Calculated properties

Ti2CuAl (No. 65) (uniaxial strain ε = +3.6% along [100]) was studied in DFT-PBEsol, where its DOS within ~0.2 eV of EF equals 1.101 states/eV per atom, its average Fermi velocity equals 2.802 10⁵ m/s, its elastic strain energy equals 4.090 meV atom⁻¹ and its longitudinal stress in uniaxial tension (+) or compression (−) equals 2.564 GPa.
Within DFT-PBE, a two-dimensional crystal of NbSe2 is found to have a DOS within ~0.2 eV of EF of 0.909 states/eV per atom and an in-plane ⟨Y2D⟩ of 77.69 N/m.
ordered NiGe0.5Si0.5 (No. 31) was studied in RPBE, where its DOS within ~0.2 eV of EF equals 0.323 states/eV per atom.
Within DFT-PBE, CrB-type NdGa (under biaxial strain of +2% in the (010) plane, other dimensions fixed) is found to have a DOS within ~0.2 eV of EF of 2.483 states/eV per atom, an average Fermi velocity of 1.118 10⁵ m/s, an electron spin polarization in an energy window around EF of 52.83 %, a largest local spin magnetic moment μ_spin of 3.155 μB, an elastic strain energy of 5.306 meV atom⁻¹ and an average in-plane stress (tensile positive) of 1.687 GPa.
W3Nb4 (R3m) (on the lattice of W3Mo4) was studied in DFT-PBEsol, where its DOS within ~0.2 eV of EF equals 0.920 states/eV per atom.
Within DFT (LDA), TiTaCo6 (No. 123) (uniaxial strain ε = +3.6% along [100]) is found to have a DOS within ~0.2 eV of EF of 1.119 states/eV per atom, an elastic strain energy of 10.29 meV atom⁻¹ and a longitudinal stress in uniaxial tension (+) or compression (−) of 8.687 GPa.
B2 CoAl (Pm-3m) (+2.25% uniaxial strain along [001]) was studied in DFT-PBE, where its DOS within ~0.2 eV of EF equals 0.423 states/eV per atom.
Within DFT-PBE, gamma′-Fe3PdN (biaxially strained by -1.2% in the (001) plane) is found to have a DOS within ~0.2 eV of EF of 0.848 states/eV per atom, an electron spin polarization in an energy window around EF of -65.92 %, a largest local spin magnetic moment μ_spin of 2.649 μB and an average in-plane stress (tensile positive) of -4.365 GPa.
Sc2ZrAs2Se2 (No. 47) was studied in DFT-PBEsol, where its DOS within ~0.2 eV of EF equals 0.388 states/eV per atom.
SnP3 (No. 166) (external pressure of 8 GPa) was studied in DFT-PBE, where its DOS within ~0.2 eV of EF equals 0.210 states/eV per atom.
TiAs (P63/mmc) (-1.5% uniaxial strain along [1-100], other dimensions held) was studied in LDA+SOC, where its DOS within ~0.2 eV of EF equals 0.458 states/eV per atom.
Within DFT-PBE, PbCdTe2 (No. 166) (biaxially strained by +1.5% in the (0001) plane) (remark: doubtful) is found to have a DOS within ~0.2 eV of EF of 0.102 states/eV per atom.
Be3AlPBi2 (No. 187) (external pressure of 8 GPa) was studied in WC, where its DOS within ~0.2 eV of EF equals 0.222 states/eV per atom.
SnPbGe2 (Pmn21) (-1% biaxial strain in the (001) plane) was studied in LAK, where its DOS within ~0.2 eV of EF equals 0.051 states/eV per atom.
Within DFT-PBE, TiVO4 (No. 119) is found to have a DOS within ~0.2 eV of EF of 0.503 states/eV per atom, an electron spin polarization in an energy window around EF of 94.69 % and a largest local spin magnetic moment μ_spin of 1.068 μB.
Within DFT-PBE, Hf2Zr2NbN5 (No. 139) (external pressure of 5 GPa) is found to have a DOS within ~0.2 eV of EF of 0.305 states/eV per atom.
Within DFT (LDA), ZrTi3Si2Ge2 (Pm) is found to have a DOS within ~0.2 eV of EF of 0.427 states/eV per atom.
Within DFT-PBE, Ti3InN4 (No. 221) is found to have a DOS within ~0.2 eV of EF of 0.465 states/eV per atom.
rutile-type RhO2 (+2.25% strain along the [110] axis, no transverse cell relaxation) was studied in DFT-PBEsol, where its DOS within ~0.2 eV of EF equals 0.619 states/eV per atom, its elastic strain energy equals 7.028 meV atom⁻¹ and its longitudinal stress in uniaxial tension (+) or compression (−) equals 9.965 GPa.
Within DFT-PBE, Sn2CGe (No. 160) is found to have a DOS within ~0.2 eV of EF of 0.161 states/eV per atom.
Within DFT (LDA), GeSi2C3 (No. 156) is found to have a DOS within ~0.2 eV of EF of 0.234 states/eV per atom.
Within WC, CdCuO2 (No. 160) (+1% strain along the [0001] axis, no transverse cell relaxation) is found to have a DOS within ~0.2 eV of EF of 0.755 states/eV per atom, an average Fermi velocity of 2.059 10⁵ m/s, a largest local spin magnetic moment μ_spin of 0.000 μB, an elastic strain energy of 0.753 meV atom⁻¹ and a longitudinal stress in uniaxial tension (+) or compression (−) of 1.860 GPa.
Within DFT-PBEsol, PtPdSn8 (No. 21) is found to have a DOS within ~0.2 eV of EF of 0.347 states/eV per atom.
Ni2B (No. 140) was studied in DFT (r2SCAN), where its DOS within ~0.2 eV of EF equals 0.581 states/eV per atom.